Computed values

DFT (PBE) gives Sb substituting for S in NbWS2Se2 [P-6m2] (25% Sb) an electronic density of states near the Fermi level (within about 0.4 eV) of 0.381 states/eV per atom.
DFT-LDA gives neutral Hf on the Al site (HfAl) in Hf2AuAl3 [R-3m] (24-atom supercell) an electronic density of states near the Fermi level (within about 0.4 eV) of 0.644 states/eV per atom.
DFT (PBEsol) predicts that a neutral Sb vacancy in ZnSnAsSb [R3m] (28-atom cell) has an electronic density of states near the Fermi level (within about 0.4 eV) of 0.234 states/eV per atom.
GFN1-xTB (tight binding) predicts that TaSi3C4 [Cm] has an electronic density of states near the Fermi level (within about 0.4 eV) of 0.491 states/eV per atom.
DFT-LDA predicts that ThCo2 [P6/mmm] has an electronic density of states near the Fermi level (within about 0.4 eV) of 1.388 states/eV per atom.
vdW-DF-C09 predicts that a neutral Si-on-C antisite (next to 4 Si) in WSiC2 [P3m1] (32-atom cell) has an electronic density of states near the Fermi level (within about 0.4 eV) of 0.315 states/eV per atom.
DFT (PBE) gives Si4C3Ge [Amm2] an electronic density of states near the Fermi level (within about 0.4 eV) of 0.111 states/eV per atom.
LAK gives WRu2IrO8 [Cmmm] an electronic density of states near the Fermi level (within about 0.4 eV) of 0.495 states/eV per atom.
DFT-LDA predicts that FeW3Co2Ni2 [Cmm2] has an electronic density of states near the Fermi level (within about 0.4 eV) of 0.956 states/eV per atom, a spin polarization near the Fermi level of 0.15 % and a maximum atom-resolved spin moment of 1.488 Bohr magnetons.
r2SCAN+D3(BJ)-ATM gives a Pd-on-Pt substitution (PdPt) in NaPt3B [P6/mmm] (site fraction 1/18) an electronic density of states near the Fermi level (within about 0.4 eV) of 0.271 states/eV per atom.
DFT-LDA predicts that a B-on-N substitution (BN) (next to 3 Ti and 3 Zr) in ordered Zr0.5Ti0.5N [R-3m] (site fraction 1/16) has an electronic density of states near the Fermi level (within about 0.4 eV) of 0.337 states/eV per atom.
r2SCAN meta-GGA gives a Br-on-Se substitution (BrSe) in cubic PdSe2 (site fraction 1/16) an electronic density of states near the Fermi level (within about 0.4 eV) of 0.540 states/eV per atom.
r2SCAN+rVV10 gives a vanadium-on-Cr substitution in Cr3Ge [Pm-3n] (16.7% V doping) an electronic density of states near the Fermi level (within about 0.4 eV) of 0.645 states/eV per atom.
DFT (PBE) predicts that a Bi-on-Te substitution (BiTe) in MnTe2 [Pa-3] (site fraction 1/16) (remark: not the ground state) has an electronic density of states near the Fermi level (within about 0.4 eV) of 0.787 states/eV per atom, a spin polarization near the Fermi level of -32.92 %, a total spin magnetic moment of the cell of 24.39 Bohr magnetons and a maximum atom-resolved spin moment of 3.313 Bohr magnetons.
DFT (PBEsol) gives a neutral Mg-on-Y antisite in C14 Mg2Y [P63/mmc] (36-atom cell) an electronic density of states near the Fermi level (within about 0.4 eV) of 1.015 states/eV per atom.
DFT (PBE) gives a Pb-on-Sn substitution (PbSn) in Ni3Sn [P63/mmc] (site fraction 1/6) an electronic density of states near the Fermi level (within about 0.4 eV) of 0.772 states/eV per atom.
DFT (PBE) predicts that Sb substituting for W in δ-WN [P-6m2] (5.56% Sb) has an electronic density of states near the Fermi level (within about 0.4 eV) of 0.424 states/eV per atom.
DFT-LDA predicts that W3NbSe2Te6 [Pm] has an electronic density of states near the Fermi level (within about 0.4 eV) of 0.316 states/eV per atom.
GFN1-xTB (tight binding) predicts that NbW2MoS8 [P3m1] has an electronic density of states near the Fermi level (within about 0.4 eV) of 0.255 states/eV per atom.
DFT-LDA predicts that Fe3Ni3Se8 [P-1] has an electronic density of states near the Fermi level (within about 0.4 eV) of 0.840 states/eV per atom, a spin polarization near the Fermi level of -12.49 % and a maximum atom-resolved spin moment of 0.695 Bohr magnetons.
r2SCAN meta-GGA predicts that neutral interstitial H (H_{i}) in fluorite-type AuGa2 (24-atom supercell) has an electronic density of states near the Fermi level (within about 0.4 eV) of 0.257 states/eV per atom.
vdW-DF gives a neutral vacancy on the Mo sublattice (VMo) (site 1 of 2) in ordered W0.25Mo0.75N [P-6m2] (32-atom supercell) an electronic density of states near the Fermi level (within about 0.4 eV) of 0.382 states/eV per atom.
WC predicts that Zn substituting for Ga (next to 4 Sb) in In2Ga4P3Sb3 [Pmm2] (1 in 8) has an electronic density of states near the Fermi level (within about 0.4 eV) of 0.109 states/eV per atom.
SCAN predicts that a neutral vacancy on the Cr sublattice (VCr) in CuCrSe2 [R3m] (28-atom supercell) has an electronic density of states near the Fermi level (within about 0.4 eV) of 0.280 states/eV per atom, a spin polarization near the Fermi level of 43.48 %, a total spin magnetic moment of the cell of 15.91 Bohr magnetons and a maximum atom-resolved spin moment of 2.975 Bohr magnetons.
r2SCAN meta-GGA predicts that a free-standing 2D crystal of NbWS4 has an electronic density of states near the Fermi level (within about 0.4 eV) of 0.393 states/eV per atom.
r2SCAN meta-GGA predicts that NbO [Pm-3m] has an electronic density of states near the Fermi level (within about 0.4 eV) of 0.356 states/eV per atom.
DFT (PBE) predicts that Si substituting for Ga in B2 NiGa [Pm-3m] (1 in 16) has an electronic density of states near the Fermi level (within about 0.4 eV) of 0.458 states/eV per atom.
revTPSS predicts that a neutral vacancy on the Hf sublattice (VHf) in HfNbN2 [P-3m1] (32-atom supercell) has an electronic density of states near the Fermi level (within about 0.4 eV) of 0.291 states/eV per atom.
r2SCAN meta-GGA predicts that Rh has an electronic density of states near the Fermi level (within about 0.4 eV) of 1.370 states/eV per atom.
DFT (PBEsol) predicts that a B-on-N substitution (BN) (site 1 of 2) in Hf5C2N3 [C2/m] (site fraction 1/9) has an electronic density of states near the Fermi level (within about 0.4 eV) of 0.216 states/eV per atom.
DFT-LDA gives Ti2NbAl8 [Cm] an electronic density of states near the Fermi level (within about 0.4 eV) of 0.461 states/eV per atom.
DFT (PBE) predicts that neutral As on the Ni site (AsNi) in ordered NiAs0.5Sb0.5 [P-6m2] (32-atom supercell) has an electronic density of states near the Fermi level (within about 0.4 eV) of 0.561 states/eV per atom.